DFT results

Pd(AsF6)2 (space group No. 2), negative charge carriers (e⁻)
functional: r2SCAN+SOC
remark: The undoped crystal's own electrons and holes change the coefficient by 10 μV/K or more up to 10¹⁸ per cm³ at 600 K and up to 10¹⁹ at 900 K, and the second set's often at heavier doping and lower temperature too. Those values hang on the gap, and on giving electrons and holes the same relaxation time. r2SCAN usually makes a gap too narrow. HSE06 gives these bands a gap of 2.97 eV; The electrons are so heavy that they may hop rather than move in bands, which the calculation assumes
largest ratio of power factor to scattering time at room temperature: 10 ×10¹⁰ W/(m K² s)
largest ratio of power factor to scattering time at 600 K: 12 ×10¹⁰ W/(m K² s)
largest ratio of power factor to scattering time at 900 K: 11 ×10¹⁰ W/(m K² s)

Sr3Ga3Ge2NbO14 (space group P321)
functional: DFT-r2SCAN
dω/dP of the highest-frequency phonon: 4.8 cm-1/GPa
Gruneisen parameter of the highest phonon mode: 0.58
smallest Gruneisen parameter of phonon modes at 50 cm-1 and above: -1.0
bulk modulus B: 100 GPa